Simulation summary

compound, space group, case, method, remark, result
amorphous In-Ga-Zn oxide (In:Ga:Zn = 2:1:1), -, "O atom (neighbours Ga at 1.89 Å (which has 4 O), In at 2.14 Å (5 O), In at 2.15 Å (5 O); 2.33 Å from the defect) at an O vacancy with one H 3.7 Å away (charge -1; as H on metal; the missing O was bonded to 1 In, 1 Ga and 1 Zn; the metals nearest to the vacant site are In at 2.2 Å, In at 2.6 Å, Ga at 3.3 Å, Zn at 3.6 Å and Ga at 3.8 Å)", r²SCAN ΔSCF, "not checked against measurements; a learned potential made the glass; it may ionize in a larger cell; metals trap two of the electrons, and in HSE06 such forms are almost never as stable as charge +1; includes a lasting rearrangement of the glass; without the cell's charged background, about 0.2 eV higher per unit of positive charge", O 1s core-level shift (CLS) from the mean O binding energy in the pristine film 0.26 eV
underdense amorphous InGaZnO4 of density 4.75 g/cm³, -, "O atom (of a hydroxyl; neighbours Ga at 1.88 Å (which has 4 O), In at 2.14 Å (4 O); H at 0.967 Å; 0.97 Å from the defect) at two interstitial H from a split H2 (charge 0; as one H on metal and a hydroxyl; the metals nearest to either H are Zn at 1.9 Å, In at 1.9 Å, Ga at 2.4 Å, In at 2.5 Å and Zn at 3.2 Å)", LAK ΔSCF on r²SCAN geometries, a learned potential made the glass, O 1s core-level shift (CLS) from the mean O binding energy in the pristine film 2.90 eV
Ge(001)–GeO2 interface model 2, -, O atom (bonded to 2 Ge at 1.77 to 1.80 Å with an angle of 134°; 3.5 Å from the defect's centre; 0.3 Å into the Ge from the interface) at a Ge dangling bond (backed by three Ge) (charge -1; 2.0 Å into the Ge from the interface) in a stack, PBEsol ΔSCF on HSE06 geometries, atoms' shifts narrowly missed their lab check; one small model of the interface; includes this model's interface dipole, O 1s CLS vs. mean BE inside defect-free a-GeO2 -1.52 eV; initial-state O 1s CLS vs. the mean line of the defect-free a-GeO2 interior -0.30 eV; screening contribution to the O 1s binding-energy shift with respect to the average inside the a-GeO2 without the defect -1.22 eV
a-Ga-Zn-O (cation ratio Ga:Zn = 1:2), -, "O atom (neighbours Ga at 1.89 Å (which has 5 O), Ga at 1.93 Å (5 O), Zn at 1.95 Å (4 O), Zn at 2.38 Å (4 O); 3.98 Å from the defect) at an O vacancy holding two H (charge 0; as two H on metals; the missing O was bonded to 2 Ga and 1 Zn; nearest metals Zn at 1.7 Å, Ga at 2.3 Å, Ga at 2.3 Å, Zn at 3.4 Å and Ga at 3.4 Å)", LAK ΔSCF on r²SCAN geometries, not checked against measurements; a learned potential made the glass, O 1s core-level shift (CLS) from the mean O binding energy in the pristine film 0.14 eV
non-crystalline Al2O3 carrying 7.2 OH per nm² of surface, -, "O atom (bonded to C and Hf, and to Al of the surface) of intact adsorbed Hf(OEt)4, at a coverage of 0.45/nm²", r²SCAN ΔSCF on r²SCAN+rVV10 geometries, "not checked against measurements; one small patch, and a learned potential made the glass; the surface is metastable, as it has a lower form; a bond of the surface opens", "core-level O 1s binding-energy shift (relative to O bonded to C and Hf in gaseous Hf(OEt)4, a mean over 4 such atoms) -0.44 eV; initial-state part of the O 1s shift (relative to O bonded to C and Hf in gaseous Hf(OEt)4, a mean over 4 such atoms) 0.13 eV; final-state (screening) part of the O 1s shift (relative to O bonded to C and Hf in gaseous Hf(OEt)4, a mean over 4 such atoms) -0.57 eV"
hafnium(IV) silicate, I41/amd, "complex of an oxygen monovacancy and a lanthanum dopant on a hafnium site, charge -1, atom: O with 1 Si at 1.60 Å, 1 Hf at 2.16 Å and 1 La at 2.35 Å, 2.4 Å from the defect", HSE06 ΔSCF on r²SCAN geometries, such values missed their lab check, O 1s core-level shift relative to the perfect crystal -0.74 eV
clean (101) face of TiO2 in the anatase structure, -, "O atom (bonded to C, and to Ti of the surface) of intact adsorbed EtCOOH, at a coverage of 0.86/nm²", HSE06 ΔSCF on r²SCAN+rVV10 geometries, not checked against measurements, core-level O 1s binding-energy shift relative to O bonded to C in gaseous EtCOOH -0.16 eV
amorphous In-Ga oxide (In:Ga = 1:1), -, "O atom (neighbours Ga at 1.85 Å (which has 5 O), Ga at 1.97 Å (4 O), In at 2.17 Å (5 O), In at 2.54 Å (6 O); 2.48 Å from the defect) at an O vacancy holding two H (charge 0; as two H on metals; the missing O was bonded to 2 In and 2 Ga; nearest metals Ga at 2.2 Å, Ga at 2.2 Å, In at 2.3 Å, In at 2.8 Å and In at 3.4 Å)", HSE06 ΔSCF on r²SCAN geometries, not checked against measurements; a learned potential made the glass, O 1s core-level shift (CLS) from the mean O binding energy in the pristine film -0.54 eV